First-principles data

CCSD(T)//ωB97X-D3(BJ) run on reaction SiH2FBr(g) + e⁻ → SiH2Br(g) + F⁻(g) (remark: not checked against measurements) finished: thermochemical threshold energy at 0 K = 3.20 eV
B2GP-PLYP-D3(BJ)//ωB97X-D3(BJ) run on gas-phase dissociative ionization e⁻ + As(iPr)Cl2 → As(iPr)Cl + Cl⁺ + 2 e⁻ (remark: not checked against measurements) finished: thermochemical threshold energy at 0 K = 16.17 eV
B2GP-PLYP-D3(BJ)//ωB97X-D3(BJ) run on gas-phase dissociative electron attachment e⁻ + ZnEt(NiPr2) → ZnEt + NiPr2⁻ (remark: not checked against measurements) finished: thermochemical threshold energy at 0 K = 2.36 eV
B2GP-PLYP-D3(BJ)//ωB97X-D3(BJ) run on gas-phase dissociative electron attachment e⁻ + Rh(EtCp)(C2H4)2 → Rh(EtCp)(C2H4)⁻ + C2H4 (remark: not checked against measurements) finished: thermochemical threshold energy at 0 K = 0.96 eV
r2SCAN-D4//ωB97X-D3(BJ) run on gas-phase dissociative electron attachment e⁻ + AlMe2(hfac) → AlMe(hfac) + CH3⁻, hfac: hexafluoroacetylacetonato (remark: not checked against measurements) finished: thermochemical threshold energy at 0 K = 2.52 eV
ωB97M-V//ωB97X-D3(BJ) run on gas-phase ion-pair formation e⁻ + MoO2(Me-amd) → MoO2⁻ + Me-amd⁺ (rearranged) + e⁻, Me-amd: N,N'-dimethylacetamidinato (remark: not checked against measurements) finished: thermochemical threshold energy at 0 K = 11.18 eV
CCSD(T)//ωB97X-D3(BJ) run on gas-phase dissociative ionization e⁻ + ZnCp → Zn + Cp⁺ + 2 e⁻ (remark: not checked against measurements) finished: thermochemical threshold energy at 0 K = 9.33 eV
r2SCAN-D4//ωB97X-D3(BJ) run on appearance of Cl⁺ from gaseous RuCl2(CO)3 under electron impact (co-products: RuCl(CO)3 + 2 e⁻) (remark: not checked against measurements) finished: thermochemical threshold energy at 0 K = 16.20 eV
PBE0-D3(BJ)//ωB97X-D3(BJ) run on the gas-phase dissociative ionization e⁻ + RhH(chd) → Rh(chd) + H⁺ + 2 e⁻, chd: 1,3-cyclohexadiene (remark: not checked against measurements) finished: thermochemical threshold energy at 0 K = 16.55 eV
B2GP-PLYP-D3(BJ)//ωB97X-D3(BJ) run on gas-phase dissociative ionization e⁻ + Ru(acac)2 → Ru(acac) + acac⁺ (rearranged) + 2 e⁻, acac: acetylacetonato (remark: not checked against measurements; a ground state's spin is unsure) finished: thermochemical threshold energy at 0 K = 13.00 eV
r2SCAN-D4//ωB97X-D3(BJ) run on capture of a free electron by vapor-phase SnCl3(NC4H8) with dissociation to SnCl3⁻ + NC4H8, ligand: pyrrolidino (remark: not checked against measurements) finished: thermochemical threshold energy at 0 K = -1.83 eV
CCSD(T)//ωB97X-D3(BJ) run on gas-phase DI process e⁻ + CF3CH2I → 2e⁻ + CF3⁺ + CH2I, parent molecule: 1,1,1-trifluoro-2-iodoethane finished: thermochemical threshold energy at 0 K = 13.16 eV